Computed values

Compound & Symmetry & System & Theory & Remark & Result \\
\hline
a Ga vacancy near the interface of Si3N4 on the polar faces of Al0.25Ga0.75N & - & 5.8 Å into the Al0.25Ga0.75N from interface 1, the metal face, (0001), of Al0.25Ga0.75N against Si3N4, at a site bonded to 4 N & HISS & one site in one model; a metastable level in HSE06; the defect moves or rebonds away from this site; a broken-symmetry spin state; the same calculation in HSE06 missed its lab check & thermodynamic charge transition level ε(+2/+1) referenced to the Al₀.₂₅Ga₀.₇₅N valence band maximum 1.32 eV \\
Ge-doped GaP (F-43m, 7.7×10²⁰ cm⁻³, 3.12% of P sites substituted) & - & periodic dopants in the neutral charge state, lattice vectors of the r2SCAN-relaxed undoped host, spin-orbit effects omitted & r2SCAN & the same calculation in HSE06 missed its lab check & m*_h,opt 0.460 mₑ; bare plasma energy 1.52 eV \\
amorphous Ga2O3 & - & O atom (bonded to 3 Ga at 1.90 to 1.92 Å), defect-free, quenched sample 5 & LAK on r2SCAN geometries & such values missed their lab check; a learned potential made the glass & ¹⁷O QCC (C_Q) 4.80 MHz \\
perovskite BaZrO3 with 4 Hf for Zr in 8 formula units & - & one quasi-random cell, stress-free, space group P42/mmc & r2SCAN+rVV10 & not checked against measurements & calculated band gap 3.89 eV \\
monoclinic ZrO2 & P21/c & Ge on Zr's site next to Si on Zr's site, charge 0, C1 symmetry, atom: the defect's Si, with 4 O as neighbours & r2SCAN & - & ω_E (stiffest axis, all other atoms clamped) 640 cm-1; ν̃_E (intermediate-stiffness axis, all other atoms fixed) 623 cm-1; lowest principal Einstein frequency of the atom with the rest of the lattice held fixed 511 cm-1 \\
HfO₂ & Pca2₁, #29 & Y_Hf–Si_Hf center, charge 0, spin 1/2, about C1 symmetry, nucleus: Hf with 7 O at 2.03 to 2.37 Å, 2.05 Å from the atom with the most spin & HSE06 & a lower, rearranged state exists; the electron may be partly the host's own & Voronoi atomic spin population ρ -0.007 electrons; atomic d spin population ρ_d (PAW sphere) -0.008 electrons \\
amorphous Al2O3 with 7.2 OH per nm² & - & O atom (bonded to C and Hf, and to Al of the surface) of intact adsorbed Hf(MeCp)2Me(OMe), coverage 0.45 per nm² & HSE06 ΔSCF on r2SCAN+rVV10 geometries & not checked against measurements; one small patch, and a learned potential made the glass; the surface is metastable, as it has a lower form; a bond of the surface opens & core-level O 1s binding-energy shift (relative to O bonded to C and Hf in gaseous Hf(MeCp)2Me(OMe)) 0.35 eV \\
GaAlSb₂ & P-4m2, #115 & point defect Ca_Al, alloy with an ordered atomic arrangement & r2SCAN+rVV10 & - & Bader charge of the Ca atom in charge state 0 1.34 e; Bader charge of the Ca atom in charge state -1 1.33 e \\
diamond cubic Si & Fd-3m, #227 & Zn_Si–N_Si center, M_tot = 1 μ_B at q = 0, M_tot = 0 μ_B at q = -1 & HSE06 + one-dimensional multiphonon theory & from an extrapolated curve; near or past the s-wave limit, so it only shows fast capture; such values missed their lab check badly, and real capture can be far faster & direct MPE hole capture cross section at 300 K (initial charge -1) 2.7e-13 cm²; direct MPE hole capture cross section at 150 K (initial charge -1) 2.7e-13 cm²; direct MPE hole capture cross section at 450 K (initial charge -1) 2.3e-13 cm²; hole trapping coefficient at 300 K via direct multiphonon emission, trap charge state -1 prior to capture 4.2e-06 cm³/s; local Arrhenius activation energy of the cross-section for capturing a hole at charge -1, near 300 K -0.01 eV \\
PtAl₂ & Fm-3m, #225 & freestanding 1.46-nm-diameter nanowire oriented along the [110] direction, longitudinal transport at 300 K, one 41-atom Al₂₇Pt₁₄ unit per period & PBEsol + non-self-consistent spin-orbit coupling on rescaled r2SCAN geometries & not checked against measurements & ballistic conductance at E − E_F = -0.2 eV 9.00 G₀; ballistic conductance at E − E_F = -0.1 eV 9.57 G₀; ballistic conductance at E − E_F = +0.1 eV 9.39 G₀; ballistic conductance at E − E_F = +0.2 eV 10.5 G₀ \\
gas-phase abstraction Mo(PhEt)2 + CH3 → Mo(cyclo[C(CH2CH2)CHCHCHCHCH])(PhEt) + CH4 & - & PhEt: ethylbenzene & transition-state theory with Eckart tunneling on ωB97M-V//ωB97X-D3(BJ) & not checked against measurements & log10(k_∞/k_coll) at 100 °C -9.9; log10(k_∞/k_coll) at 200 °C -8.8; log10(k_∞/k_coll) at 300 °C -7.9; log10(k_∞/k_coll) at 400 °C -7.3 \\
sinoite (Si₂N₂O) & - & vanadium at the Si position, M_tot = 0 μ_B at q = +1, M_tot = 1 μ_B at q = 0 & r2SCAN & - & generalized coordinate change ΔQ, charge states +1/0 1.36 amu^½ Å; max. atomic displacement, +1/0 0.17 Å \\
TiN & Fm-3m, #225 & ordered alloy formed by replacing 1 out of every 8 N atoms with C, neutral Ti8N7C cell of symmetry Fm-3m, in tension along [100], other stresses relaxed & r2SCAN & - & dilatation at 15% applied strain in tension 10.0 %; dilatation at 17.5% applied strain in tension 11.6 %; dilatation at 20% applied strain in tension 13.3 % \\
SiGe (F-43m) with Zn on 6.25% of the Ge sites (1.5×10²¹ cm⁻³) & - & ordered alloy, periodic array of neutral dopants, at the undoped r2SCAN lattice, no spin-orbit coupling & LAK on r2SCAN geometries & the same calculation in HSE06 missed its lab check & calculated shift in bandgap energy from the undoped to the doped crystal (host-like band edges) -0.229 eV \\
reaction SiH3CH3* → CH3* + SiH3* on Si-terminated tetragonal MoSi2(112) precovered with 6.5 CH3 per nm² & - & A = 1.24 nm² & RPBE//rev-vdW-DF2 & the surface itself rearranges; the layer rearranges into a higher form than its reference, and a lower one may exist; the layer has a lower arrangement that the search missed; the barrier may be far too high, as the path may not begin at the reactant's lowest pose; counts from the reactant's rearranged layer; the top may be too high, as its layer is in a higher form than the reactant's; may include a further rebuilding of the surface & reverse activation energy relative to the separately adsorbed products 2.13 eV \\
Si2N2O on Si(001) & - & O atom (bonded to 2 Si at 1.59 to 1.66 Å with an angle of 167°; 2.6 Å from the defect's centre; 0.3 Å into the amorphous Si2N2O from the interface) at an O vacancy (charge 0; 0.1 Å into the Si from the interface) in a stack & HSE06 & one small model of the interface & O IAO charge (ground state) -0.88 e \\